Calculated properties

Crystal	System	Functional	Remark	ΔE_TS relative to the clean surface (gas-phase reference for both) [eV]
reaction AlH3(N(CH3)3)* → AlH3* + N(CH3)3* on Ru(0001) precovered with 3.1 Me-amd per nm²	1.59 nm² cell, Me-amd: N,N'-dimethylacetamidinate	rev-vdW-DF2	this method missed its lab check on clean surfaces' barriers; the barrier may be too high, as the path starts above the reactants' lowest state; the clean surface's cell may differ in width	1.27
reaction Ni(acac)2* → Ni(CH3C(O)CHC(CH2)O)(acac)* + H* on Ni/Si-terminated NiSi(111) precovered with 3.9 CH3 per nm²	1.54 nm² cell, acac: acetylacetonate	optB88-vdW//rev-vdW-DF2	the same calculation in rev-vdW-DF2 missed its lab check on clean surfaces' barriers; it binds differently on the clean surface	1.60
step Si₃H₈* + Cl* → SiH₃SiH₂SiH₂* + HCl* on Si-terminated NiSi₂(111) at a pre-existing Cl coverage of 8.7 per nm²	surface cell area 1.15 nm²	RPBE//rev-vdW-DF2	the barrier may be too high, as the path starts above the reactants' lowest state; the surface itself rearranges; the layer rearranges into a higher form than its reference, and a lower one may exist; only an estimate, as no saddle converged	3.43
dissociation of adsorbed RhF₆ into adsorbed RhF₅ and F on C₂H₅-precovered Rh(111) (5.0 C₂H₅ per nm²)	surface cell area 1.01 nm²	optB88-vdW//rev-vdW-DF2	the same calculation in rev-vdW-DF2 missed its lab check on clean surfaces' barriers; it binds differently on the clean surface	0.28
dissociation of adsorbed Si₃H₈ into adsorbed SiH₃SiHSiH₃ and H on the Br-covered, Si-terminated TaSi₂(101̄2) surface (7.9 Br nm⁻²)	surface cell area 1.53 nm²	r2SCAN+rVV10//rev-vdW-DF2	the same calculation in rev-vdW-DF2 missed its lab check on clean surfaces' barriers; the layer has a lower arrangement that the search missed; the surface itself rearranges; the layer rearranges into a higher form than its reference, and a lower one may exist; may include a further rebuilding of the surface; only an estimate, as no saddle converged; it binds differently on the clean surface	2.31
the reaction Ir(MeCp)(cod)* + O* → Ir(cyclo[C(CH2)CHCHCHCH])(cod)* + OH* on Ir(211) precovered with 7.7 O per nm²	1.82 nm² cell, cod: 1,5-cyclooctadiene	r2SCAN+rVV10//rev-vdW-DF2	the same calculation in rev-vdW-DF2 missed its lab check on clean surfaces' barriers; it binds differently on the clean surface; the clean surface's cell may differ in width	3.35
surface step Al(C₂H₅)₃(ads) → Al(C₂H₅)₂(ads) + C₂H₅(ads) on Al/Ni-terminated NiAl(110) with a preadsorbed iPr-amd coverage of 1.2 nm⁻²	1.64 nm² cell, iPr-amd: N,N'-diisopropylacetamidinate	rev-vdW-DF2	this method missed its lab check on clean surfaces' barriers; an earlier saddle may be higher; the clean surface's cell may differ in width	0.64
*CH₃OH → *CH₃O + *H on Mo(110) predosed with chlorine to 8.9 atoms nm⁻²	surface cell area 1.12 nm²	r2SCAN+rVV10//rev-vdW-DF2	the same calculation in rev-vdW-DF2 missed its lab check on clean surfaces' barriers; it binds differently on the clean surface	1.14
dissociation of adsorbed MoOCl₄ into adsorbed MoOCl₃ and Cl on the H-covered, Si-terminated Mo₃Si(110) surface (14.8 H nm⁻²)	surface cell area 1.35 nm²	optB88-vdW//rev-vdW-DF2	the same calculation in rev-vdW-DF2 missed its lab check on clean surfaces' barriers; the saddle has no imaginary mode on a rigid slab; the layer rearranges into a higher form than its reference, and a lower one may exist	0.76
surface reaction SiH₃CH₃* → CH₃* + SiH₃* over Si-terminated tetragonal MoSi₂(112) pre-covered by 1.8 adsorbed C₆H₆ per square nanometre	surface cell area 1.65 nm²	RPBE//rev-vdW-DF2	the clean surface was searched harder than the layer; the clean surface's cell may differ in width	0.47
the reaction Co(CH2CHCH2)(CO)3* → Co(CH2CHCH2)(CO)2* + CO* on Co/Si-terminated CoSi(100) precovered with 5.1 CH3 per nm²	1.56 nm² cell	optB88-vdW//rev-vdW-DF2	the same calculation in rev-vdW-DF2 missed its lab check on clean surfaces' barriers; the clean surface's value is doubtful	0.67
dissociation of adsorbed SiHCl₃ into adsorbed SiHCl₂ and Cl on the F-covered, Si-terminated NbSi₂(101̄2) surface (16.3 F nm⁻²)	surface cell area 1.53 nm²	optB88-vdW//rev-vdW-DF2	the same calculation in rev-vdW-DF2 missed its lab check on clean surfaces' barriers; the layer has a lower arrangement that the search missed; the barrier may be too high, as the path starts above the reactants' lowest state; the surface itself rearranges; the layer rearranges into a higher form than its reference, and a lower one may exist; may include a further rebuilding of the surface; the clean surface's value is doubtful	4.31
reaction Sc(Me-amd)3* → Sc(CH3NC(CH3)NCH2)(Me-amd)2* + H* on Al/Sc-terminated Al3Sc(111) precovered with 15.3 Al per nm²	2.03 nm² cell, Me-amd: N,N'-dimethylacetamidinate	RPBE//rev-vdW-DF2	the surface itself rearranges; the layer rearranges into a higher form than its reference, and a lower one may exist; it binds differently on the clean surface	0.17
dissociation of adsorbed Si₃H₈ into SiH₃SiHSiH₃* and H* on Si-terminated WSi₂(112) (tetragonal phase) bearing 4.0 N(CH₃)₂ per nm²	surface cell area 1.24 nm²	RPBE//rev-vdW-DF2	it binds differently on the clean surface	1.87
reaction Ru(acac)2(CO)2* → Ru(CH3C(O)CC(CH3)O)(acac)(CO)2* + H* on Al-terminated RuAl(100) precovered with 22.3 Ru per nm²	1.61 nm² cell, acac: acetylacetonate	rev-vdW-DF2	this method missed its lab check on clean surfaces' barriers; the program warned about an electronic state; the search may have missed a lower arrangement of the layer; the clean surface was searched harder than the layer; it binds differently on the clean surface	-1.12
reaction Si3H8* → SiH3SiH2SiH2* + H* on Si-terminated CoSi2(111) precovered with 2.7 Me-amd per nm²	1.49 nm² cell, Me-amd: N,N'-dimethylacetamidinate	RPBE//rev-vdW-DF2	the layer has a lower arrangement that the search missed; the clean surface's cell may differ in width; the clean surface's value is doubtful	1.47